Calculated properties

formula	symmetry	system	method	remark	atomic p spin population ρp (PAW sphere) [electrons]
alpha-Al2O3	R-3c	Hg on Al's site, charge +2, spin 1/2, about C1 symmetry, nucleus: O with 4 Al at 1.86 to 1.98 Å, 2.53 Å from the atom with the most spin	HSE06	-	0.039
HfO2	Pca21	Al on Hf's site next to Al on Hf's site, charge -1, spin 1/2, about C1 symmetry, nucleus: O with 1 Al at 2.03 Å, 2 Hf at 2.05 to 2.16 Å and 1 O at 2.23 Å, 2.23 Å from the atom with the most spin	HSE06	this charge is never the stable one; the electron may be partly the host's own	0.202
AlN (aluminum nitride)	-	Sb at the N position, charge +2, spin 1, about Cs symmetry, nucleus: N with 4 Al at 1.87 to 1.91 Å, 2.99 Å from the atom with the most spin, mean of 2 alike	HSE06	-	0.080
alpha-quartz SiO2	P3221	Ga on Si's site next to interstitial Cu, charge -1, spin 1/2, about C1 symmetry, nucleus: O with 2 Si at 1.60 to 1.72 Å and 1 Cu at 2.29 Å, 2.29 Å from the atom with the most spin	HSE06	this charge is never the stable one	0.098